Relaxed structures from a DFT study of the etch step (*GeH)(*Si)2Si(OH) + HF(g) + HF(g) → (*GeH)(*Si)SiF(OH) + *SiH + HF(g) (HF breaking the Si-Si back bond, with a second HF as the proton's relay) on Si0.5Ge0.5(100), with OH on each dimer's Si and H on its Ge, on alternate sides of the row

They can include metastable forms, forms that only their symmetry keeps from distorting, and reference structures, such as a clean host or a free molecule. Many lattices were held, and may come from another functional. Learned potentials proposed many of the starting structures, and made any amorphous part.

A slab (1 F, 28 Ge, 25 H, 4 O and 28 Si atoms), relaxed in r2SCAN+rVV10 with the first 32 atoms held:
86
Lattice="11.0667 0 0 0 11.0667 0 0 0 27.5" pbc="T T F"
H 3.598 0.842 6.015
H 9.121 0.841 6.005
H 4.704 1.916 6.021
H 10.257 1.954 6.036
H 0.807 3.582 6.037
H 6.372 3.599 6.017
H 1.93 4.685 6.029
H 7.483 4.721 6.046
H 9.133 6.326 6.044
H 3.584 6.371 6
H 4.724 7.489 6.036
H 10.237 7.505 6.044
H 0.831 9.102 6.049
H 6.342 9.119 6.042
H 1.928 10.234 6.017
H 7.467 10.225 6.018
Ge 2.767 0 6.959
Ge 8.3 0 6.959
Si 0 2.767 6.959
Ge 5.533 2.767 6.959
Ge 2.767 5.533 6.959
Si 8.3 5.533 6.959
Si 0 8.3 6.959
Si 5.533 8.3 6.959
Si 1.383 1.383 8.343
Ge 6.917 1.383 8.343
Si 4.15 4.15 8.343
Ge 9.683 4.15 8.343
Si 1.383 6.917 8.343
Si 6.917 6.917 8.343
Ge 4.15 9.683 8.343
Ge 9.683 9.683 8.343
Si 2.721 2.803 9.687
Si 0.06 5.491 9.713
Ge 5.537 5.532 9.725
Ge 2.752 8.293 9.745
Si 8.261 8.297 9.68
Si 5.515 11.064 9.711
Ge 0.002 0.047 9.766
Ge 8.349 2.739 9.79
Ge 4.089 1.382 11.035
Ge 9.672 6.888 10.981
Si 6.951 4.161 11.057
Si 1.405 9.722 11.079
Ge 6.87 9.666 11.113
Si 9.727 1.396 11.245
Si 1.359 4.09 11.172
Ge 4.157 6.929 11.212
Ge 5.55 2.787 12.372
Si 8.295 5.534 12.364
Ge 11.054 8.33 12.352
Si 2.745 11.051 12.451
Ge 8.262 0.006 12.556
Ge 2.717 5.514 12.599
Si 5.552 8.311 12.619
Si 0.046 2.709 12.671
Si 7.005 6.858 13.824
Si 9.638 9.578 13.774
Ge 4.275 4.174 13.908
Ge 9.643 4.234 13.882
Ge 1.274 6.997 13.931
Si 4.141 9.77 13.852
Si 1.514 1.287 14.01
Ge 6.854 1.451 13.95
H 10.549 10.495 14.5
Si 5.037 0.482 15.139
Ge 3.383 2.301 15.113
Si 6.077 5.135 15.12
Ge 8.791 7.804 15.115
Ge 7.776 3.35 15.185
Si 10.52 6.056 15.159
Ge 2.452 8.716 15.194
Si 1.322 10.76 15.837
H 3.05 8.144 16.504
H 8.342 8.21 16.538
H 2.999 2.708 16.564
H 8.174 3.001 16.636
O 5.569 5.584 16.634
O 5.423 0.042 16.685
O 10.854 5.536 16.697
F 11.011 10.687 16.665
O 2.423 0.102 17.02
H 6.147 6.174 17.126
H 4.638 10.86 17.193
H 0.251 6.147 17.277
H 2.344 0.986 17.399

A slab (1 F, 28 Ge, 25 H, 4 O and 28 Si atoms), relaxed in r2SCAN+rVV10 with the first 32 atoms held:
86
Lattice="11.0667 0 0 0 11.0667 0 0 0 27.5" pbc="T T F"
H 3.598 0.842 6.015
H 9.121 0.841 6.006
H 4.704 1.916 6.021
H 10.257 1.954 6.036
H 0.807 3.582 6.037
H 6.372 3.599 6.017
H 1.93 4.685 6.029
H 7.483 4.721 6.046
H 9.133 6.326 6.044
H 3.584 6.371 6
H 4.724 7.488 6.036
H 10.237 7.505 6.044
H 0.831 9.102 6.049
H 6.342 9.119 6.042
H 1.928 10.234 6.017
H 7.467 10.225 6.018
Ge 2.767 0 6.959
Ge 8.3 0 6.959
Si 0 2.767 6.959
Ge 5.533 2.767 6.959
Ge 2.767 5.533 6.959
Si 8.3 5.533 6.959
Si 0 8.3 6.959
Si 5.533 8.3 6.959
Si 1.383 1.383 8.343
Ge 6.917 1.383 8.343
Si 4.15 4.15 8.343
Ge 9.683 4.15 8.343
Si 1.383 6.917 8.343
Si 6.917 6.917 8.343
Ge 4.15 9.683 8.343
Ge 9.683 9.683 8.343
Si 2.728 2.802 9.665
Si 0.039 5.543 9.696
Ge 5.536 5.53 9.725
Ge 2.743 8.279 9.747
Si 8.26 8.302 9.702
Si 5.566 11.043 9.729
Ge 11.063 0.041 9.765
Ge 8.333 2.725 9.791
Ge 4.122 1.379 10.991
Ge 9.669 6.921 11.03
Si 6.935 4.146 11.062
Si 1.369 4.159 11.076
Si 1.379 9.694 11.077
Si 9.723 1.391 11.244
Ge 4.155 6.921 11.215
Ge 6.941 9.675 11.21
Ge 5.54 2.76 12.388
Si 8.271 5.524 12.361
Si 2.755 11.049 12.356
Si 0.037 2.832 12.5
Ge 11.062 8.337 12.452
Ge 2.731 5.465 12.59
Si 5.515 8.315 12.632
Ge 8.396 11.057 12.732
Si 1.474 1.407 13.702
Si 6.906 6.789 13.799
Si 4.055 9.768 13.846
Ge 9.622 4.205 13.86
Ge 1.297 6.908 13.94
Ge 6.815 1.413 13.978
Ge 4.194 4.052 13.961
Si 9.781 9.548 14.083
H 0.496 0.53 14.404
Si 4.956 0.433 15.145
Si 6.009 5.068 15.123
Ge 8.7 7.665 15.082
Ge 3.212 2.17 15.161
Ge 7.751 3.322 15.178
Si 10.503 5.997 15.156
Ge 2.418 8.671 15.209
Si 0.34 9.733 15.858
H 8.246 7.989 16.539
H 3.046 8.125 16.511
H 2.749 2.525 16.588
H 8.17 2.997 16.632
O 5.544 5.539 16.644
F 0.387 0.054 16.667
O 10.853 5.551 16.708
O 5.301 10.926 16.664
O 10.996 8.615 17.023
H 6.111 6.178 17.088
H 0.12 6.288 17.236
H 5.571 0.509 17.32
H 10.135 8.732 17.443

A slab (1 F, 28 Ge, 25 H, 4 O and 28 Si atoms), relaxed in r2SCAN+rVV10 with the first 32 atoms held:
86
Lattice="11.0667 0 0 0 11.0667 0 0 0 27.5" pbc="T T F"
H 3.598 0.842 6.015
H 9.121 0.841 6.005
H 4.704 1.916 6.021
H 10.257 1.954 6.036
H 0.807 3.582 6.037
H 6.372 3.599 6.017
H 1.93 4.685 6.029
H 7.483 4.721 6.046
H 9.133 6.326 6.044
H 3.584 6.371 6
H 4.724 7.489 6.036
H 10.237 7.505 6.044
H 0.831 9.102 6.049
H 6.342 9.119 6.042
H 1.928 10.234 6.017
H 7.467 10.225 6.018
Ge 2.767 0 6.959
Ge 8.3 0 6.959
Si 0 2.767 6.959
Ge 5.533 2.767 6.959
Ge 2.767 5.533 6.959
Si 8.3 5.533 6.959
Si 0 8.3 6.959
Si 5.533 8.3 6.959
Si 1.383 1.383 8.343
Ge 6.917 1.383 8.343
Si 4.15 4.15 8.343
Ge 9.683 4.15 8.343
Si 1.383 6.917 8.343
Si 6.917 6.917 8.343
Ge 4.15 9.683 8.343
Ge 9.683 9.683 8.343
Si 2.719 2.803 9.685
Si 0.06 5.491 9.71
Ge 5.535 5.538 9.724
Ge 2.753 8.292 9.748
Si 8.258 8.297 9.681
Si 5.515 11.063 9.71
Ge 0.008 0.045 9.768
Ge 8.351 2.739 9.79
Ge 4.086 1.379 11.031
Ge 9.672 6.887 10.977
Si 6.954 4.17 11.05
Si 1.412 9.723 11.088
Ge 6.863 9.661 11.115
Si 9.733 1.395 11.242
Si 1.359 4.091 11.169
Ge 4.155 6.928 11.22
Ge 5.544 2.799 12.349
Ge 11.056 8.322 12.347
Si 8.3 5.534 12.367
Ge 8.265 0.001 12.542
Si 2.756 11.051 12.466
Ge 2.712 5.51 12.606
Si 5.548 8.311 12.632
Si 0.051 2.712 12.668
Si 7.007 6.856 13.827
Si 9.638 9.571 13.763
Ge 6.842 1.454 13.905
Ge 4.272 4.16 13.908
Ge 9.657 4.241 13.888
Ge 1.275 7.001 13.936
Si 4.131 9.758 13.888
Si 1.516 1.29 14.014
H 10.558 10.494 14.466
Si 5.065 0.461 15.142
Ge 3.396 2.283 15.136
Si 6.075 5.129 15.114
Ge 8.783 7.812 15.125
Ge 7.772 3.342 15.157
Si 10.516 6.083 15.176
Ge 2.421 8.725 15.223
Si 1.27 10.773 15.84
H 3.005 8.142 16.53
H 8.335 8.226 16.543
H 3.001 2.721 16.576
H 8.152 2.971 16.613
O 5.569 5.56 16.634
F 10.935 10.726 16.63
O 5.533 10.993 16.637
O 10.815 5.747 16.77
O 2.352 0.108 17.016
H 0.545 5.248 16.975
H 6.123 0.503 17.131
H 6.088 6.226 17.095
H 2.281 0.964 17.453
